When the reaction Ti(C6H6)2* → Ti(cyclo[CCHCHCHCHCH])(C6H6)* + H* on Si-terminated C54-TiSi2(111) precovered with 15.4 Si per nm² (1.82 nm² surface supercell) is calculated with optB88-vdW//rev-vdW-DF2 (remark: this method puts whole depositions too far uphill; the surface itself rearranges; the layer rearranges into a lower form than its reference; the layer is metastable), the reaction energy (each species adsorbed separately) is -1.56 eV. We ran rev-vdW-DF2 on the reaction Ru(acac)(CO)* → Ru(acac)* + CO* on Ru(10-15) (acac: acetylacetonate) (remark: this method puts whole depositions too far uphill) and found that its reaction energy (each species adsorbed separately) is -0.11 eV. When the reaction MoOCl4* + AlH3* → AlH3Cl* + MoOCl3* on Mo(110) is calculated with r²SCAN+rVV10//rev-vdW-DF2 (remark: this method puts whole depositions too far uphill; a bond is so stretched that an adsorbate may be little more than its pieces), the reaction energy (each species adsorbed separately) is -0.61 eV. We ran optB88-vdW//r²SCAN+rVV10 on the reaction Hf(NMe2)4 → Hf(NMe2)3* + NMe2* (Hf(NMe2)4 = tetrakis(dimethylamido)hafnium) at a full inhibitor layer of methanesulfonic acid (bound by MeSO3H → CH3SO3* + ½ H2; 5.4 per nm²) on bare Cu(111) (1.48 nm² cell) (remark: not checked against measurements; other bonds change too; the inhibitors move aside, over an unknown barrier; the reference layer relaxed to a lower form) and found that its reaction energy (from the separated reactants to the adsorbed products) is 0.06 eV. When the decomposition of surface-bound BH$_3$ to surface-bound BH$_2$ and hydrogen adatom on Ir(111) is calculated with optB88-vdW//rev-vdW-DF2 (remark: not checked against measurements), the reaction energy (each species adsorbed separately) is 0.00 eV. When the decomposition of chemisorbed or physisorbed SiClF$_2$ to surface-bound SiF$_2$ and Cl on Ni/Si-terminated NiSi(111) is calculated with optB88-vdW//rev-vdW-DF2 (remark: not checked against measurements), the reaction energy (each species adsorbed separately) is -0.42 eV. We ran rev-vdW-DF2//r²SCAN+rVV10 on the reaction Cl* + H* → HCl(g) (recombinative desorption) at an adatom and the nearest rest atom (N-H and Al-Cl) on AlN(0001)-(2×2) with N_ad atoms on an otherwise H-covered surface (surface cell area 1.00 nm²) (remark: not checked against measurements) and found that its reaction energy (to the separated products) is 4.66 eV. When the reaction O-H* + MoO2Cl2 → O-MoO2Cl* + HCl at a full inhibitor layer of aniline (bound by aniline + OH* → C6H6N* + H2O; 4.2 per nm²) on amorphous HfO$_2$ with 6.7 OH per 100 Å² of surface (1.19 nm² surface unit cell) is calculated with optB88-vdW//r²SCAN+rVV10 (remark: not checked against measurements; one patch of a glass that a learned potential made), the reaction energy (from the separated reactants to the separated products) is 0.05 eV. When the reaction GeH2(g) → GeH2* (addition to dangling bonds; the Ge atom bridges the two sites) at the two atoms of one dimer (bare Ge and bare Ge) on otherwise Cl-terminated Si(001)-(2×1) (surface cell area 2.36 nm²) is calculated with r²SCAN+rVV10 (remark: not checked against measurements), the reaction energy (from the separated reactants to the product) is -2.94 eV. When the reaction BuCCH → C6H9* + H* (by C-H scission, opening one of the surface's Si-N bonds; BuCCH = 1-hexyne) on amorphous Si$_3$N$_4$ with 4.3×10¹⁴ cm⁻² NH$_2$ and 4.3×10¹⁴ cm⁻² NH (1.16 nm² surface unit cell) is calculated with rev-vdW-DF2//r²SCAN+rVV10 (remark: not checked against measurements; its edge-sharing tetrahedra may be unusually reactive; one patch of a glass that a learned potential made; the slab has a lower form), the reaction energy (from the separated reactants to the adsorbed products) is -0.46 eV. When the reaction O-H* + (O)2AlEt* → (O)3Al* + C2H6 (later ligand exchange; following O-H* + AlEt3 → O-AlEt2* + C2H6 and then O-H* + O-AlEt2* → (O)2AlEt* + C2H6; the grafted Al is bonded to two O of the surface) on amorphous SiO$_2$ with 4.1×10¹⁴ OH/cm² (surface cell area 1.45 nm²) is calculated with RPBE//r²SCAN+rVV10 (remark: not checked against measurements; may be largely strain; one patch of a glass that a learned potential made), the reaction energy (to the separated products) is 0.48 eV. We ran optB88-vdW//rev-vdW-DF2 on the reaction of adsorbed WCl with adsorbed H to give adsorbed W and adsorbed HCl on the (110) surface of tungsten (remark: this method puts whole depositions too far uphill) and found that its reaction energy (each species adsorbed separately) is 2.35 eV. When the reaction OH* + aniline → NHPh* + H2O (surface group's replacement) on hydroxylated Y$_2$O$_3$ (bixbyite) (111), 3.1 bridging OH/nm^2 (surface cell area 1.94 nm²) is calculated with HSE06-D3(BJ)//r²SCAN+rVV10 (remark: not checked against measurements; the product isn't quite the equation's), the reaction energy (from the separated reactants to the separated products) is 0.44 eV, the reaction energy (from the separated reactants to the adsorbed products, before desorption) is -0.88 eV and the desorption energy of the gaseous product is 1.32 eV. We ran optB88-vdW//rev-vdW-DF2 on CCN* → CN* + C* on Al/Rh-terminated RhAl(110) (remark: not checked against measurements) and found that its reaction energy (each species adsorbed separately) is 0.36 eV. When H–O bond scission of OH* to H* + O* over the Si termination of tetragonal MoSi$_2$(112) is calculated with optB88-vdW//rev-vdW-DF2 (remark: not checked against measurements), the reaction energy (each species adsorbed separately) is -0.15 eV. When the decomposition of surface-bound CHC(C)OH to surface-bound CHC(C)O and hydrogen adatom on Rh(211) is calculated with r²SCAN+rVV10//rev-vdW-DF2 (remark: not checked against measurements; the slab's lower magnetic state isn't used), the reaction energy (each species adsorbed separately) is 0.13 eV. When loss of one H atom from adsorbed CH$_3$CH$_2$CH$_2$C to the surface, forming CH$_3$CH$_2$CHC* and H*, on Si-terminated NbSi$_2$(10$\bar{1}$2) is calculated with optB88-vdW//rev-vdW-DF2 (remark: not checked against measurements), the reaction energy (each species adsorbed separately) is -0.01 eV. We ran r²SCAN+rVV10//rev-vdW-DF2 on the decomposition of chemisorbed or physisorbed C$_2$H$_6$ to surface-bound C$_2$H$_5$ and H on N/Ti-terminated TiN(100) (remark: not checked against measurements) and found that its reaction energy (each species adsorbed separately) is 0.80 eV. When the reaction Al(CH3CH(CH2)CH3)3* → Al(CH3CH(CH2)CH3)2* + CH3CH(CH2)CH3* on Al-terminated RuAl(100) is calculated with RPBE//rev-vdW-DF2 (remark: this method puts whole depositions too far uphill), the reaction energy (each species adsorbed separately) is -0.33 eV. When the reaction O-H* + Ru(tmm)(CO)3 → O-Ru(CO)3(tmm·H)* (Ru(tmm)(CO)3 = tricarbonyl(trimethylenemethane)ruthenium) at a full inhibitor layer of acetylacetone (enol) (bound by Hacac + OH* → C5H7O2* + H2O; 2.8 per nm²) on native oxide of Co metal (wurtzite CoO(0001) model, 5.7 bridging OH groups per nm²) (1.40 nm² surface unit cell) is calculated with rev-vdW-DF2//r²SCAN+rVV10 (remark: not checked against measurements; other bonds change too; this method nearly closes the oxide's gap), the reaction energy (from the separated reactants to the adsorbed products) is 0.16 eV. When the surface reaction CH$_2$NH_ads → CH$_2$_ads + NH_ads on CoSi$_2$(111), Si termination is calculated with optB88-vdW//rev-vdW-DF2 (remark: not checked against measurements), the reaction energy (each species adsorbed separately) is 0.25 eV. We ran optB88-vdW//rev-vdW-DF2 on the conversion of adsorbed CCHCHCHCO and adsorbed oxygen into adsorbed CCHCCHCO and adsorbed OH on Co(0001) (remark: not checked against measurements) and found that its reaction energy (each species adsorbed separately) is 0.42 eV. We ran r²SCAN on r²SCAN+rVV10 geometries on the reaction Si-CH3 + H2 → Si-H + CH4 of one molecule with one Si-CH3 bond in organosilicate glass (SiCOH) in porous form (methyl:Si = 2:3, cell formula Si$_{27}$C$_{18}$O$_{45}$H$_{54}$) (single typical site: bond length 1.83 Å, Si under attack with 3 O and 1 C neighbors, departing C with 3 H and 1 Si neighbors and angles to the bond of 110°, 110° and 112°) (remark: the same calculation in r2SCAN+rVV10 missed its lab check on reaction energies; the glass is a bond-switching model) and found that its reaction energy (from the free gas and the empty glass, with the by-product removed to the gas, negative if favourable) is -0.14 eV. We ran rev-vdW-DF2 on loss of one O atom from adsorbed CH$_3$O to the surface, forming CH$_3$* and O*, on Si-terminated TaSi$_2$(10$\bar{1}$2) (remark: not checked against measurements; the surface itself rearranges) and found that its reaction energy (each species adsorbed separately) is -1.27 eV. We ran optB88-vdW//r²SCAN+rVV10 on the reaction O-H* + Ru(tmm)(CO)3 → O-Ru(CO)3(tmm·H)* (Ru(tmm)(CO)3 = tricarbonyl(trimethylenemethane)ruthenium) at a full inhibitor layer of (dimethylamino)trimethylsilane (bound by SiMe3(NMe2) + H* → SiC3H9* + C2H7N; 2.7 per nm²), less one molecule per cell, on a-MoO$_3$ with 4.1 OH/nm² (Mo native oxide model) (1.46 nm² surface unit cell) (remark: not checked against measurements; one patch of a glass that a learned potential made) and found that its reaction energy (from the separated reactants to the adsorbed products) is -1.24 eV. When the reaction O-[C5H13O2Si]* + HfCl4 → O-HfCl3* + [C5H13O2Si]Cl* at a full inhibitor layer of trimethoxy(propyl)silane (bound by Si(nPr)(OMe)3 + H* → SiC5H13O2* + CH4O; 2.0 per nm²), less one molecule per cell, on amorphous TiO$_2$ with 4.1 OH per 100 Å² of surface (1.46 nm² surface unit cell) is calculated with HSE06-D3(BJ)//r²SCAN+rVV10 (remark: not checked against measurements; one patch of a glass that a learned potential made; other bonds change too), the reaction energy (from the separated reactants to the adsorbed products) is -0.87 eV. We ran r²SCAN+rVV10//rev-vdW-DF2 on the reaction HI* → H* + I* on Al/Ni-terminated NiAl(110) precovered with 10.7 O per nm² (0.94 nm² cell) (remark: not checked against measurements; the surface itself rearranges; an adsorbed state may be short-lived) and found that its reaction energy (each species adsorbed separately) is -1.74 eV. When the dissociation of MoO(NH$_2$)* into MoO* and NH$_2$* on Mo/N-terminated β-Mo$_2$N(001) is calculated with optB88-vdW//rev-vdW-DF2 (remark: this method puts whole depositions too far uphill), the reaction energy (each species adsorbed separately) is 1.14 eV. We ran optB88-vdW//r²SCAN+rVV10 on the reaction Si-H* + Hf(NEtMe)4 → Si-Hf(NEtMe)3* + HNEtMe (Hf(NEtMe)4 = tetrakis(ethylmethylamido)hafnium) on Si(100) (2×1) reconstructed surface with every dimer atom capped by one H (1.18 nm² surface unit cell) (remark: not checked against measurements) and found that its reaction energy (from the separated reactants to the adsorbed products) is -0.68 eV, its reaction energy (from the separated reactants to the separated products) is -0.35 eV and its desorption energy of the gaseous product is 0.33 eV. We ran optB88-vdW//rev-vdW-DF2 on the reaction CHNH* → HCN* + H* on Ni(111) (remark: not checked against measurements) and found that its reaction energy (each species adsorbed separately) is -0.18 eV. We ran optB88-vdW//rev-vdW-DF2 on the splitting of Ta((CH$_3$)$_3$CN)(NH$_3$) into Ta(NH$_3$) and (CH$_3$)$_3$CN (all species adsorbed) on nitrogen-terminated epsilon-TaN(10$\bar{1}$1) (remark: this method puts whole depositions too far uphill) and found that its reaction energy (each species adsorbed separately) is -0.03 eV. When breakdown of Al(CH$_2$CHCH$_2$)(C$_2$H$_5$) already adsorbed on Al/Co-terminated CoAl(110) into Al(C$_2$H$_5$)* and CH$_2$CHCH$_2$* is calculated with optB88-vdW//rev-vdW-DF2 (remark: this method puts whole depositions too far uphill), the reaction energy (each species adsorbed separately) is -0.24 eV.